We ran RPBE//r2SCAN+rVV10 on the etch step *RuCl2 + *Cl → RuCl3(g) (the Ru is an adatom, and takes Cl from the terrace) on Ru(0001) with 6.0 Cl/nm² on the terrace (in-plane supercell area: 1.01 nm2) (remark: not checked against measurements; the product is barely a minimum) and found that its reverse barrier height referenced to the adsorbed products is 0.03 eV.
We ran TASK on r2SCAN geometries on R3m-phase InGaZnO₄ doped on the In site at Sc/(Sc + In) = 25 at.% (3.1×10²¹ Sc atoms/cm³) (non-SOC calculation, crystal with distinct Ga and Zn layers, ordered array of charge-neutral dopants, undoped lattice constants from r2SCAN) (remark: the same calculation in HSE06 missed its lab check) and found that its calculated change in the gap between the host-like VBM and CBM on doping is 0.294 eV.
When the reaction Si-H* + SiMe3(NMe2) → Si-SiMe3* + HNMe2 (ligand exchange on a hydrogen-ended surface) on (2×1)-reconstructed Si₀.₅Ge₀.₅(100) surface with each dimer atom capped by a single hydrogen atom (1.22 nm² simulation cell) is calculated with rev-vdW-DF2//r2SCAN+rVV10 (remark: not checked against measurements; one random arrangement of the alloy), the adsorption energy before reaction (negative if bound) is -0.43 eV, the reaction energy ΔE, separated reactants → separated products is 0.04 eV, the energy of the adsorbed products relative to the separated reactants, before desorption is -0.25 eV and the desorption energy of the gaseous product is 0.29 eV.
When gaseous SiMe3(OPh) (name: trimethyl(phenoxy)silane) is calculated with binary-encounter-Bethe (BEB) theory on Hartree-Fock orbitals with an ωB97M-V threshold (remark: not checked against measurements), the total ionisation cross section σ_ion for 70 eV electrons is 24.9 Å², the total ionisation cross section σ_ion for 100 eV electrons is 24.3 Å², the total ionisation cross section σ_ion for 200 eV electrons is 19.4 Å², the total ionisation cross section σ_ion for 500 eV electrons is 11.4 Å² and the total ionisation cross section σ_ion for 1000 eV electrons is 6.90 Å².
We ran ωB97M-V//ωB97X-D3(BJ) on the gas-phase dissociation IrOF → IrO + F (remark: not checked against measurements; unsure, as CCSD(T) disagrees; a ground state's spin is unsure) and found that its 0 K bond dissociation energy is 5.13 eV.
We ran ωB97M-V//r2SCAN+rVV10 on SiH2(NEt2)2 adsorbed on bare monoclinic ZrO2(-111) (adsorbed without dissociation, 0.75/nm²) (remark: not checked against measurements) and found that its energy of adsorption, negative when adsorption is favorable is -2.18 eV.
When an O atom (bonded to 2 In, 1 Ga and 1 Zn; 3.94 Å from the defect) at an O vacancy (charge +2; the missing O was bonded to 1 In and 2 Ga; nearest metals In at 2.0 Å, Ga at 2.6 Å, Ga at 2.7 Å, Zn at 3.1 Å and Zn at 3.3 Å) in a-In–Ga–Zn–O with cation ratio In:Ga:Zn = 2:1:1 is calculated with HSE06 on r2SCAN geometries (remark: such values missed their lab check; a learned potential made the glass), the oxygen-17 quadrupolar coupling C_Q is 2.07 MHz.
We ran GGA-PBEsol on the Σ13(431)[1̄11] STGB in bcc W (remark: the same calculation in r2SCAN missed its lab check) and found that its σ_GB (grain boundary energy) is 2.451 J/m².
When the reaction [C5H7O2]* + HfCp2Cl2 → Cl* + [C5H7O2]Hf(C5H5)2Cl* (HfCp2Cl2 = dichlorobis(cyclopentadienyl)hafnium) at a full inhibitor layer of acetylacetone (enol) (bound by Hacac + OH* → C5H7O2* + H2O; 3.3 per nm²), less one molecule per cell, on non-crystalline HfO₂ with 6.7 surface OH groups per square nanometer (1.19 nm² supercell, gas pressure 10 Pa) is calculated with transition-state theory on optB88-vdW//r2SCAN+rVV10 (remark: not checked against measurements; one patch of a glass that a learned potential made; the product can fall back, so it assumes a further step that takes 1 s; with estimated vibrations), the common logarithm of the net per-site reaction rate in s⁻¹ at 150 °C, competition from other reactions ignored is -11.2, the common logarithm of the net per-site reaction rate in s⁻¹ at 250 °C, competition from other reactions ignored is -11.7 and the common logarithm of the net per-site reaction rate in s⁻¹ at 350 °C, competition from other reactions ignored is -12.0.
We ran r2SCAN+rVV10 on calcium-substituted bulk Al₀.₇₅Sc₀.₂₅N in the graphite-like hexagonal phase (sheets held planar, 18.8% of cations substituted, compensated by removing 6.25% of the nitrogen) (fully relaxed, single Al₂₇Sc₁₂Ca₉N₄₅ SQS) (remark: not checked against measurements) and found that its unit-cell dimension a is 3.546 Å and its c-axis length is 4.374 Å.
We ran optB88-vdW//rev-vdW-DF2 on decomposition of adsorbed CH₂OH to adsorbed CH₂ and adsorbed OH on N/Ti-terminated TiN(100) (remark: not checked against measurements) and found that its reaction energy at infinite separation of the adsorbed species is -0.21 eV.
When interstitial H near the interfaces of Hf₀.₅Zr₀.₅O₂ over SiO₂ on Si(001) (2.0 Å into the amorphous Hf0.5Zr0.5O2 from interface 3, the second interface of SiO2 with Hf0.5Zr0.5O2, bonded to 1 O at charge +1, bonded to 1 Hf + 1 Zr at charge -1) is calculated with HSE (remark: one site in one model; its depth differs with its charge; this method missed its lab check), the energy of the +1/-1 charge transition level above the valence-band maximum of silicon is 0.45 eV, the CTL (+1/-1) depth below the Si CBM is 0.67 eV, the thermodynamic transition level ε(+1/-1) relative to the valence band maximum of amorphous Hf₀.₅Zr₀.₅O₂ is 3.71 eV, the energy from the +1/-1 transition level up to the amorphous Hf₀.₅Zr₀.₅O₂ CBM is 1.60 eV, the thermodynamic transition level ε(+1/-1) relative to the valence band maximum of amorphous SiO₂ is 4.31 eV and the energy from the +1/-1 transition level up to the amorphous SiO₂ CBM is 3.16 eV.
We ran transition-state theory on rev-vdW-DF2//r2SCAN+rVV10 on the etch step *La + *OH + HBr(g) → *La-Br + H2O(g) (HBr turning OH into H2O) on hydroxylated hexagonal La2O3(0001), with 10.0 OH per nm² (in-plane supercell area: 1.20 nm2) (remark: not checked against measurements; a higher saddle may lie on the way; a lower path may exist; the products lie above the transition state; the saddle covers only a later part of the step; the saddle may be that of another motion; the surface has many forms, and lower ones may exist; the surface is metastable, as it has a lower form) and found that its log k (k in s⁻¹) for barrier crossing from the initial state at 25 °C is 0.7, its log k (k in s⁻¹) for barrier crossing from the initial state at 250 °C is 6.0 and its log k (k in s⁻¹) for barrier crossing from the initial state at 600 °C is 8.8.
When the aqueous oxidation of the Si-Si bond of Si(AsH2)(SiH3)(OH)-SiH3 (a cluster model of silicon with arsenic) by H2O2 (with 3 extra water molecules treated explicitly, 1 mol L⁻¹ etchant, oxidation via a multistep mechanism) is calculated with r2SCAN-D4/SMD//B3LYP-D4 (remark: this method missed its lab check; in ωB97M-V/SMD it lies below a neighboring minimum, so is no barrier from that side), the G(TS1) − G(separated reactants) for Si–O bond formation with H transfer at 25 °C is 54.0 kJ mol⁻¹.
When SiHCl₃ + SiH₂I₂ → SiCl₃I + SiH₃I (gas-phase ligand exchange) is calculated with transition-state theory with Eckart tunneling on ωB97M-V//ωB97X-D3(BJ) (remark: not checked against measurements), the log₁₀ reaction probability per collision (100 °C, high-pressure limit) is -33.5, the log₁₀ reaction probability per collision (200 °C, high-pressure limit) is -27.6, the log₁₀ reaction probability per collision (300 °C, high-pressure limit) is -23.7 and the log₁₀ reaction probability per collision (400 °C, high-pressure limit) is -20.9.
When the gas-phase reaction GeEtCl3 → GeEtCl2 + Cl is calculated with a collision-limit estimate on CCSD(T)//PBE0-D3(BJ) (remark: not checked against measurements), the maximum possible log10 k∞ at 200 °C, k∞ in s⁻¹ is -26.0, the maximum possible log10 k∞ at 300 °C, k∞ in s⁻¹ is -18.5 and the maximum possible log10 k∞ at 400 °C, k∞ in s⁻¹ is -13.2.